We ran r²SCAN on orthorhombic Al₃CuPtTi (space group Amm2) (at 6 GPa) and found that its density of states within about 0.2 eV of the Fermi level is 0.412 states/eV per atom.